| Formula | Symmetry | Case | Method | Remark | Result |
|---|---|---|---|---|---|
| Pt3In8Ga | Pm-3m | neutral Pt vacancy, 24-atom cell | rMS-RPBEl | - | electronic DOS in a window of about ±0.4 eV centered on the Fermi energy 0.351 states/eV per atom |
| cubic Ba2UCoO6 | Fm-3m | - | DFT (PBEsol) | doubtful | electronic DOS in a window of about ±0.4 eV centered on the Fermi energy 0.498 states/eV per atom; spin polarisation near the Fermi level -63.11 % |
| CuPtSb | F-43m | neutral Pt vacancy, 24-atom cell | DFT (PBEsol) | - | electronic DOS in a window of about ±0.4 eV centered on the Fermi energy 0.490 states/eV per atom |
| tetragonal RhPd12Ag3 | P4/mmm | - | DFT (PBEsol) | - | electronic DOS in a window of about ±0.4 eV centered on the Fermi energy 1.252 states/eV per atom; spin polarisation near the Fermi level -3.27 %; largest atomic spin magnetic moment 0.504 μ_B |
| orthorhombic ordered Hf0.25Zr4.75Ga3O | Amm2 | - | r2SCAN+SOC | - | electronic DOS in a window of about ±0.4 eV centered on the Fermi energy 0.546 states/eV per atom |
| orthorhombic BaLaSiGe | Cmc21 | - | r2SCAN-L | - | electronic DOS in a window of about ±0.4 eV centered on the Fermi energy 0.680 states/eV per atom |
| monoclinic Y3NiZn2 | P2/m | - | r2SCAN+rVV10 | - | electronic DOS in a window of about ±0.4 eV centered on the Fermi energy 0.622 states/eV per atom |
| Hf2MoPtSi2 | Pmc21 | - | DFT (PBEsol) | - | electronic DOS in a window of about ±0.4 eV centered on the Fermi energy 0.680 states/eV per atom |
| tetragonal Y2HfP3 | I4/mmm | neutral missing yttrium atom, 30-atom simulation cell | HSE06 hybrid DFT | - | electronic DOS in a window of about ±0.4 eV centered on the Fermi energy 0.127 states/eV per atom |
| cubic Laves phase terbium dialuminide | - | yttrium replacing terbium, dopant: Y, 25% | r2SCAN+SOC | - | electronic DOS in a window of about ±0.4 eV centered on the Fermi energy 0.769 states/eV per atom; total spin moment per cell 19.26 μ_B; largest atomic spin magnetic moment 5.966 μ_B; largest orbital moment magnitude on any atom 0.642 μ_B |
| orthorhombic Pt5In3 | Pbam | - | GAM | - | electronic DOS in a window of about ±0.4 eV centered on the Fermi energy 0.360 states/eV per atom |
| 1T-TaS2 | P-3m1 | O substituting for S, 25% O | DFT-LDA | - | electronic DOS in a window of about ±0.4 eV centered on the Fermi energy 0.536 states/eV per atom |
| hexagonal Y3InN2 | P63/mmc | lutetium replacing yttrium (3-fold site), 1 in every 18 substituted | r2SCAN meta-GGA | - | electronic DOS in a window of about ±0.4 eV centered on the Fermi energy 0.332 states/eV per atom |
| hexagonal ordered CaCuAs0.5Sb0.5 | P-6m2 | - | r2SCAN meta-GGA | doubtful: the average over energy may be far from the value at the Fermi level itself, and can even change the other way | electronic DOS in a window of about ±0.4 eV centered on the Fermi energy 0.216 states/eV per atom |
| La5B2N4O2 | P-1 | Cl substituting for O, 1 in 4 | vdW-DF-C09 | - | electronic DOS in a window of about ±0.4 eV centered on the Fermi energy 0.267 states/eV per atom |
| Ti2AlC | R3m | Zr substituting for Ti (site 1 of 2), 1 in 14 | HSE06 hybrid DFT | - | electronic DOS in a window of about ±0.4 eV centered on the Fermi energy 0.283 states/eV per atom |
| TiSnPt2Se8 | P3m1 | neutral Sn-on-Pt antisite (site 1 of 2), 36-atom cell | optB88-vdW | - | electronic DOS in a window of about ±0.4 eV centered on the Fermi energy 0.222 states/eV per atom |
| L12 TaRh3 | - | ruthenium replacing tantalum, 1 in every 8 substituted | HSE06 hybrid DFT | - | electronic DOS in a window of about ±0.4 eV centered on the Fermi energy 0.538 states/eV per atom |
| hexagonal Ti2AlN | P63/mmc | cobalt replacing titanium, 1 in every 16 substituted | DFT (PBEsol) | - | electronic DOS in a window of about ±0.4 eV centered on the Fermi energy 0.471 states/eV per atom; spin polarisation near the Fermi level -1.84 %; total spin moment per cell 1.537 μ_B; largest atomic spin magnetic moment 1.089 μ_B |
| monoclinic NaTi5Se8 | C2/m | - | r2SCAN+SOC | - | electronic DOS in a window of about ±0.4 eV centered on the Fermi energy 0.669 states/eV per atom |
| tetragonal NbCoAl5 | P4/mmm | neutral missing cobalt atom, 28-atom simulation cell | HSE06 hybrid DFT | - | electronic DOS in a window of about ±0.4 eV centered on the Fermi energy 0.390 states/eV per atom |
| monoclinic HfSeTe | C2/m | neutral hydrogen interstitial defect, 36-atom simulation cell | r2SCAN+D3(BJ) | - | electronic DOS in a window of about ±0.4 eV centered on the Fermi energy 0.195 states/eV per atom |
| hexagonal SrPdP | P63/mmc | arsenic replacing phosphorus, 1 in every 8 substituted | optB88-vdW | doubtful | electronic DOS in a window of about ±0.4 eV centered on the Fermi energy 0.547 states/eV per atom |
| FePt2Ni8 | C2/m | - | DFT (PBEsol) | - | electronic DOS in a window of about ±0.4 eV centered on the Fermi energy 1.229 states/eV per atom; spin polarisation near the Fermi level -47.24 %; shear modulus (VRH average) 98.91 GPa; modulus of elasticity (Hill average) 260.2 GPa; largest atomic spin magnetic moment 2.859 μ_B; Poisson's ratio (Voigt–Reuss–Hill average) 0.316 |
| Rh2AgGa2 | P4/mbm | - | r2SCAN meta-GGA | - | electronic DOS in a window of about ±0.4 eV centered on the Fermi energy 0.366 states/eV per atom |
| monoclinic Ta5Mo3 | C2/m | niobium replacing tantalum (site 3 of 3), 1 in every 15 substituted | r2SCAN meta-GGA | - | electronic DOS in a window of about ±0.4 eV centered on the Fermi energy 0.778 states/eV per atom |
| hexagonal ruthenium monoboride (RuB) | P-6m2 | nitrogen replacing boron, dopant: N, 25% | LDA (VWN)+SOC | - | electronic DOS in a window of about ±0.4 eV centered on the Fermi energy 0.434 states/eV per atom |
| La5Sn3Cl | P63/mcm | Br substituting for Cl, 1 in 4 | DFT (PBEsol) | - | electronic DOS in a window of about ±0.4 eV centered on the Fermi energy 0.851 states/eV per atom |
| monoclinic CaNi5Al7 | C2 | - | r2SCAN+rVV10 | - | electronic DOS in a window of about ±0.4 eV centered on the Fermi energy 0.448 states/eV per atom |
| rhombohedral Ca3LaY3Te8 | R-3m | neutral tellurium antisite on the calcium site, 30-atom simulation cell | DFT (PBEsol) | doubtful: the cell, or its vacuum, may be too small for this result | electronic DOS in a window of about ±0.4 eV centered on the Fermi energy 0.267 states/eV per atom |
| monoclinic Co2Pd5AuNi6 | C2 | - | r2SCAN meta-GGA | - | electronic DOS in a window of about ±0.4 eV centered on the Fermi energy 0.949 states/eV per atom; spin polarisation near the Fermi level -72.61 %; largest atomic spin magnetic moment 2.154 μ_B |
| orthorhombic Ca2CoNi3As4 | C222 | palladium replacing nickel (4-fold site), 1 in every 9 substituted | r2SCAN meta-GGA | - | electronic DOS in a window of about ±0.4 eV centered on the Fermi energy 0.463 states/eV per atom; spin polarisation near the Fermi level -9.26 %; total spin moment per cell 5.446 μ_B; largest atomic spin magnetic moment 1.579 μ_B |